Computed values

PBEsol predicts that Ta₂Ni₂AlIn (P4̄m2, #115) (at the lattice parameters of Ta₂Pt₂AlIn) has an elastic stiffness coefficient c44 of 58.26 GPa, a Poisson's ratio (Voigt–Reuss–Hill average) of 0.203, a longitudinal sound velocity v_l (polycrystalline) of 4.257 km s⁻¹, a transverse sound velocity v_t of the polycrystalline aggregate of 2.598 km s⁻¹ and a Debye temperature from elastic constants of 320.6 K.

MACE-MPA-0 (machine-learned potential) predicts that Co₃Ni (R3̄m, #166) has an elastic stiffness coefficient c44 of 90.74 GPa, a Poisson's ratio (Voigt–Reuss–Hill average) of 0.283, a longitudinal sound velocity v_l (polycrystalline) of 6.192 km s⁻¹, a transverse sound velocity v_t of the polycrystalline aggregate of 3.408 km s⁻¹ and a Debye temperature from elastic constants of 509.6 K.

r2SCAN predicts that Mg₆SnAl (P4/mmm, #123) (remark: doubtful: the k-mesh, or the interpolation on it, may be too coarse) has an elastic stiffness coefficient c44 of 22.58 GPa.

SevenNet-0 (machine-learned potential) predicts that Sc5CoGa4 (P4/mmm) has an elastic stiffness coefficient c44 of 21.83 GPa, a Poisson's ratio (Voigt–Reuss–Hill average) of 0.406, a longitudinal sound velocity v_l (polycrystalline) of 4.348 km s⁻¹, a transverse sound velocity v_t of the polycrystalline aggregate of 1.726 km s⁻¹ and a Debye temperature from elastic constants of 220.4 K.